Crystal  Space group  Functional  Density of states within about 0.4 eV of the Fermi level [states/eV per atom]
GaZr₆Sb₂  P-62m  DFT-HSE06  0.309